| formula | space group | method | ΔE_f [eV atom⁻¹] | measured |
|---|---|---|---|---|
| Li3N6O10Y13 | P4/mmm, #123 | r2SCAN | -2.70 | - |
| Hf3N12Sc8Ta | C2/m, #12 | r2SCAN | -2.10 | - |
| PdAu2Be3 | P4mm | r2SCAN | -0.27 | - |
| GaNOZn | P3m1, #156 | r2SCAN | -1.14 | - |
| Rb2W3O9(TeO3) | P31c | r2SCAN | -2.17 | - |
| Ba4BiNSe | I4mm, #107 | HSE06 | -1.21 | - |
| LiO2Ru | Fd-3m, #227 | SCAN | -1.46 | - |
| Pb2ThZrO6 | P4bm | HSE06 | -2.65 | - |
| LiNbO6W | P1, #1 | r²SCANh | -2.50 | - |
| Li3GaGe2 | Cmcm | r²SCAN+rVV10 | -0.27 | - |
| ordered BeTe0.8Se0.2 | Imm2, #44 | r²SCAN+rVV10 | -0.54 | - |
| Cu2Te | Fm-3m, #225 | r²SCAN+D4 | 0.11 | Cu2Te (phase not stated): formation enthalpy = -10 kcal/mol (298 K) |
| InLa5S4 | I4/m, #87 | PBEsol | -1.81 | - |
| AsKSr2 | R-3m, #166 | r²SCAN+rVV10 | -0.76 | - |
| IInPbSe | Pmn2_1, #31 | r²SCAN+rVV10 | -0.55 | - |
| B4Ba2Ir3Os | P-4m2, #115 | r2SCAN | -0.52 | - |
| LuIr3Te2 | P-3m1 | r²SCAN+D4 | -0.01 | - |
| Ba2Mg12Ge7 | P-6 | HSE06 | -0.42 | - |
| Cu2HfTe3 | C2/m | r²SCAN+rVV10 | -0.55 | - |
| Al4O12Si3 | Pnma, #62 | r2SCAN | -3.04 | - |
| Ir3LaO6 | C2/m, #12 | r2SCAN | -1.40 | - |
| Al8Mg3P14Si3 | Pm, #6 | PBEsol | -0.50 | - |
| KBa2SnSbH2(CN2) | P3m1, #156 | r²SCAN+rVV10 | -0.65 | - |
| BLiMgN2 | I-4m2, #119 | HSE06+D3 | -1.01 | - |